LAK with a full core hole on r2SCAN geometries run on amorphous InGaZnO4 of low density (5.53 g/cm³), O atom (of a hydroxyl; neighbours Ga at 1.95 Å (which has 4 O), Zn at 2.07 Å (5 O), Zn at 2.36 Å (5 O); H at 0.968 Å; 0.97 Å from the defect) at interstitial H (charge +1; as a hydroxyl; nearest metals Ga at 2.3 Å, Zn at 2.6 Å, Zn at 2.9 Å, Zn at 3.6 Å and Zn at 3.6 Å), 1 eV broadening, energy scale calibrated to ZnO's measured peak (remark: such values missed their lab check; a learned potential made the glass; includes a lasting rearrangement of the glass) finished: O K-edge absorption onset at a cross section of 0.25 Mb = 533.22 eV, E_centroid (O K-edge XAS, 528–548 eV) = 539.15 eV, energy position of peak 1 of 2 in the O K-edge X-ray absorption near-edge structure = 535.5 eV, E_peak (O K-edge XAS, 2nd of 2 peaks) = 545.1 eV